crystal, symmetry, functional, remark, directionally averaged hole effective mass (harmonic mean) [m₀]
MgCd3TeS2Se, #6, optB88-vdW, -, 0.368
Ag3AuSe2, #155, LDA, -, 0.759
CuScAl4O8, #160, AM05, doubtful, 5.307
PbSn4SeTe4, I4/mmm, HLE17, -, 0.098